Calculated properties

compound; system; functional; remark; bulk energy change from the unstrained monoclinic (P21/c) phase to the parent crystal at the slab's strain [meV per cation]
a free-standing (011) film of 8 cation layers cut from polar orthorhombic (Pca21) HfO2; polar axis c, at -1.5% biaxial strain, bare, faces named by its polarization as cut; HSE06 on r2SCAN+rVV10 geometries; not checked against measurements; 93.6
freestanding Hf0.5Zr0.5O2 membrane with (100) faces and 8 cation layers, derived from the tetragonal P42/nmc polymorph; indexed with a = 3.6 Å, b = 3.6 Å, c = 5.2 Å, alternating Hf/Zr planes, -3% in-plane biaxial strain, unpassivated; LDA on r2SCAN+rVV10 geometries; not checked against measurements; 97.5
a free-standing (110) film of 6 cation layers cut from tetragonal (P42/nmc) ZrO2; indexed on a 3.6 × 3.6 × 5.2 Å cell, at -3% biaxial strain, bare; r2SCAN on r2SCAN+rVV10 geometries; not checked against measurements; 186.2